ZrSiP2 (P1, no. 1), Te incorporated on the P sublattice (next to 1 Si), 1/14 substitution; r²SCAN+SOC (remark: doubtful: it includes the strain energy of another functional's geometry); ΔE_sub 1.76 eV